DFT results

Calculations on the etch step (*O)3HfF + HCl(g) → (*O)2HfClF···*OH (HCl adding across the Hf-O back bond; Hf in place of the reacting Si atom) on low-cristobalite SiO2(101) carrying 4.9 single silanol (≡Si–OH) sites per nm² (1.63 nm² cell) with transition-state theory on HSE06-D3(BJ)//r2SCAN+rVV10 with a ωB97M-V cluster correction (remark: r2SCAN+rVV10 missed its lab check on barriers) yield a log10 of the elementary-step rate per free surface site in s⁻¹ from the gas at p = 1 Torr and T = 25 °C of 4.4, a log10 of the elementary-step rate per free surface site in s⁻¹ from the gas at p = 1 Torr and T = 250 °C of 3.5 and a log10 of the elementary-step rate per free surface site in s⁻¹ from the gas at p = 1 Torr and T = 600 °C of 3.1.
With transition-state theory on rev-vdW-DF2//r2SCAN+rVV10, we obtain for the etch step (*Ge)(*Si)(*SiCl)GeCl + HCl(g) → (*Ge)(*Si)GeCl2 + *SiHCl (HCl breaking the Ge-Si dimer bond) on Cl-covered Si0.5Ge0.5(100) surface (2×1, 1 Cl on each dimer atom) (at the Ge that starts bonded to Cl at 2.16, Si at 2.41, Si at 2.47 and Ge at 2.44 Å, whose 2.47 Å bond breaks, 1.22 nm² cell) (remark: r2SCAN+rVV10 missed its lab check on barriers; a lower path may exist; one random arrangement of the alloy) a log10 of the elementary-step rate per free surface site in s⁻¹ from the gas at p = 1 Torr and T = 25 °C of -21.5, a log10 of the elementary-step rate per free surface site in s⁻¹ from the gas at p = 1 Torr and T = 250 °C of -10.9, a log10 of the elementary-step rate per free surface site in s⁻¹ from the gas at p = 1 Torr and T = 600 °C of -5.2 and a log10(k/s⁻¹) for barrier crossing from the adsorbed state at 25 °C of -14.6.
Calculations on the reaction N2(g) → N2* (addition to dangling bonds; one N atom bonds to each site) at two neighbouring atoms of a step's edge (bare Si and bare Si) on otherwise H-covered 4H-SiC(000-1) with bilayer steps (2.62 nm² cell) with transition-state theory on rev-vdW-DF2//r2SCAN+rVV10 (remark: r2SCAN+rVV10 missed its lab check on barriers; a spin crossing wasn't calculated; a structure isn't fully relaxed; its electronic state is in doubt) yield a common logarithm of the barrier-crossing frequency per free site, in s⁻¹, from the gas at 1 Torr and 1100 °C of 3.6, a common logarithm of the barrier-crossing frequency per free site, in s⁻¹, from the gas at 1 Torr and 1350 °C of 3.7 and a common logarithm of the barrier-crossing frequency per free site, in s⁻¹, from the gas at 1 Torr and 1600 °C of 3.8.
Calculations on the reaction SiH2Br2(g) → SiH2Br* + Br* (dissociative adsorption) at two bonded surface atoms (bare Si and bare Si) on Si(110) (rest of the surface covered with H) (1.25 nm² cell) with transition-state theory on RPBE//r2SCAN+rVV10 (remark: r2SCAN+rVV10 missed its lab check on barriers) yield a common logarithm of the reaction rate in s⁻¹ per open site under 1 Torr of reactant gas at 400 °C of -1.7, a common logarithm of the reaction rate in s⁻¹ per open site under 1 Torr of reactant gas at 600 °C of -1.1, a common logarithm of the reaction rate in s⁻¹ per open site under 1 Torr of reactant gas at 800 °C of -0.7 and a common logarithm of the reaction rate in s⁻¹ per open site under 1 Torr of reactant gas at 1000 °C of -0.4.
Calculations on the etch step (*Ge)3GeH + HCl(g) → (*Ge)3GeCl + H2(g) (HCl replacing H) on H-Ge(111) surface with each top Ge atom singly terminated (1.25 nm² cell) with transition-state theory on HSE06-D3(BJ)//r2SCAN+rVV10 with a CCSD(T) cluster correction (remark: r2SCAN+rVV10 missed its lab check on barriers) yield a log10 of the elementary-step rate per free surface site in s⁻¹ from the gas at p = 1 Torr and T = 25 °C of -20.0, a log10 of the elementary-step rate per free surface site in s⁻¹ from the gas at p = 1 Torr and T = 250 °C of -9.7, a log10 of the elementary-step rate per free surface site in s⁻¹ from the gas at p = 1 Torr and T = 600 °C of -4.1 and a log10(k/s⁻¹) for barrier crossing from the adsorbed state at 25 °C of -13.1.
Calculations on the etch step (*N)2SiF2 + H2O(g) → (*N)SiF2(OH) + *NH (H2O breaking the Si-N back bond; once the site has reacted with 1 HF; the site also has a dative bond to *NH2) on β-Si3N4(0001) with 6.0 NH2 and 6.0 NH per nm² (1.50 nm² cell) with transition-state theory on r2SCAN+rVV10 (remark: this method missed its lab check on barriers; a higher saddle may lie on the way) yield a log10 of the gas-surface reaction rate per open site in s⁻¹ at 1 Torr and 25 °C, gas phase as the initial state of -5.2, a log10 of the gas-surface reaction rate per open site in s⁻¹ at 1 Torr and 250 °C, gas phase as the initial state of -2.4, a log10 of the gas-surface reaction rate per open site in s⁻¹ at 1 Torr and 600 °C, gas phase as the initial state of -0.8, a log10(k/s⁻¹) from the adsorbed state at 25 °C of -4.0, a log10(k/s⁻¹) from the adsorbed state at 250 °C of 2.8 and a log10(k/s⁻¹) from the adsorbed state at 600 °C of 6.3.